Simulation summary

Calculations on VMo3S7Se [P3m1] (on the lattice of VSn3S7Se) with rVV10 (remark: doubtful) yield a net magnetic moment of 0.13 μB per atom.
With HSE06 hybrid DFT, we obtain for ordered Sc2In0.5Al0.25Ga0.25 [Imm2] (biaxial ε_∥ = +3%, (100) plane) a calculated band gap of 0.00 eV.